DFT results

1. wurtzite CoO(0001) with 5.7 bridging OH per nm² (a model of cobalt's native oxide) versus methylated amorphous SiO2 (a model of SiOCH), with 2.8 Si-CH3 and 1.4 OH per nm², initial uptake of bis(ethylcyclopentadienyl)ruthenium after the inhibitor butanethiol (100 Pa; a layer with a one-molecule gap in each cell wherever it stays), precursor at 10 Pa: transition-state theory on r²SCAN+rVV10 (no better than guessing on published processes) (remark: this method missed its lab check on sticking probabilities; first steps on ideal surfaces, not a film's selectivity; one patch of a glass that a learned potential made; the limits are for a further step that takes 1 s or no time; the slab may have a lower form; this approach missed its lab check on selectivity; uptake on SiOCH may be too high; uptake on oxidised Co may be too low) lower limit of log10 of the uptake rate on oxidised Co over that on SiOCH (150 °C) -16.6, upper limit of log10 of the uptake rate on oxidised Co over that on SiOCH (150 °C) -12.7